Compound & Space group & Case & measured & Method & Remark & Result \\
\hline
Co1 Mo1 Rh2 & Pmm2 & - & - & HSE06 & - & DOS near EF (about ±0.4 eV) 0.571 states/eV per atom; spin polarization near the Fermi level 3.26 %; highest spin magnetic moment among all atomic sites 2.218 Bohr magnetons \\
Ag2 Cu1 O1 & C2/m & - & - & PBEsol & - & B0 127 GPa \\
Bi1 Pt2 Sb1 & P-6m2 & neutral Bi monovacancy, 32-atom cell & - & r2SCAN+SOC & - & DOS near EF (about ±0.4 eV) 0.494 states/eV per atom \\
Al3 La1 Pt4 & C2/m & - & - & rSCAN & - & DOS near EF (about ±0.4 eV) 0.273 states/eV per atom \\
melilite-type K2CoV2O7 & - & neutral Cu in an interstitial position, 24-atom cell & - & r2SCAN & - & maximum host-atom displacement 0.850 Å \\
Au5 Cu4 Ge1 & P4/mmm & - & - & vdW-DF & - & DOS near EF (about ±0.2 eV) 0.284 states/eV per atom \\
Br6 Cd1 Cs1 Y1 & P312 & (11-20) surface, 10.7 Å film & - & r2SCAN & - & ionization energy 7.04 eV \\
Ca3 Pd4 Zr1 & P4/mmm & - & - & MACE-MPA-0 (machine-learned potential) & - & B0 63 GPa \\
Al4 Ga1 In1 P2 Sb4 & Cm & - & - & MS-PBEl & - & effective mass of electrons 0.20 m_0 \\
Hf1 Nb5 Ta4 & P4/mmm & (101) surface, 12.9 Å film & - & v2-sregTM & - & calculated bandgap energy 0.00 eV \\
FePt8 & - & (100) film, about 8 Å thick ({110} on the underlying cubic axes) & - & HSE06 & doubtful & workfunction 5.03 eV \\
Ba3 Nb2 O9 Sr1 & P-3m1 & Mg at the Nb position, 1 in 4 & - & HSE06 & doubtful: two programs disagree under PBEsol & substitution energy E_sub 8.73 eV \\
Ag5 Ba3 & - & (110)-cut slab, about 9 Å thick, with Sr for the outermost Ba & - & PBEsol & - & DOS near EF (about ±0.2 eV) 0.531 states/eV per atom \\
As2 Ba1 Mg2 & I4/mmm & neutral Li in an interstitial position, 45-atom cell & - & HSE06 & doubtful: the k-mesh, or the interpolation on it, may be too coarse & calculated largest Eg near the Fermi energy 1.089 eV \\
Co2 Ge2 La2 N1 & C2/m & - & - & SevenNet-0 (machine-learned potential) & - & lowest zone-center optical phonon frequency (negative if imaginary) 62.26 cm⁻¹ \\
Zr3Pd4Sb4 & I-42m & neutral Sb vacancy (site 1 of 2), 33-atom cell, from the pure elements & - & HSE06 & doubtful: it includes the strain energy of another functional's geometry & energy of formation 4.81 eV \\
MoO3-II & P21/m & Lu at the Mo position, 1 in 8 & - & optB86b-vdW & - & total spin magnetic moment of the cell 2.999 Bohr magnetons; highest spin magnetic moment among all atomic sites 1.161 Bohr magnetons \\
In6 Zr1 & Fm-3m & neutral H in an interstitial position, 28-atom cell & - & HSE12s & - & DOS near EF (about ±0.4 eV) 0.463 states/eV per atom \\
Cu1 Rh3 Sc4 & P4/mmm & (110) surface, 6.7 Å film & - & r2SCAN & doubtful & DOS near EF (about ±0.2 eV) 0.542 states/eV per atom \\
Ba1 Ni1 O5 Yb2 & - & (100)-cut slab, about 7 Å thick & - & PBEsol+SOC & - & workfunction 2.31 eV \\
IrAl2O6 & P42/mnm & neutral O vacancy (site 2 of 2), 36-atom cell, from the pure elements & - & SCAN & doubtful: it includes the strain energy of another functional's geometry & energy of formation 2.59 eV \\
KGaS2 & Pna21 & - & - & MACE-MPA-0 (machine-learned potential) & - & Debye temperature ΘD from the average sound velocity 263.4 K \\
KH2PO4 & Fdd2 & - & KH2PO4 (I-42d): band gap = 7.0 eV (298 K) & HSE06 & - & calculated largest Eg near the Fermi energy 7.254 eV; calculated energy gap between occupied and unoccupied states 7.254 eV \\
RbO4I & I41/a & (001) surface, 9.7 Å film & - & HSE06 & - & mean NN distance 1.964 Å; film thickness measured between the outermost atomic centers 8.493 Å; shortest interatomic contact 1.757 Å \\
LiYS2 & I41/amd & - & - & PBEsol & - & E_form -1.90 eV/atom \\
Ge1 Si4 Sn1 & I-4m2 & - & - & r2SCAN & - & volume 22.7 Å3/atom \\
As4 Cd3 O14 Zn1 & P1 & - & - & MACE-MPA-0 (machine-learned potential) & - & volume 13.9 Å3/atom \\
double perovskite Ca2FeOsO6 & - & neutral F in an interstitial position, 40-atom cell, from the pure elements & - & PBEsol & doubtful & energy of formation -0.33 eV \\
F1 In1 O3 Se1 & P-1 & - & - & SevenNet-l3i5 (machine-learned potential) & - & E_form -1.41 eV/atom \\
Au1 Si1 Y1 & P63mc & (11-20) surface, 10.6 Å film & - & HSE06 & doubtful & workfunction 3.99 eV \\
Rb2ThAg2Se4 & C2/m & - & - & SevenNet-l3i5 (machine-learned potential) & - & E_form -1.14 eV/atom \\
Ge3 In1 Mg4 Sr2 & P-4m2 & - & - & HSE06 & - & DOS near EF (about ±0.4 eV) 0.208 states/eV per atom \\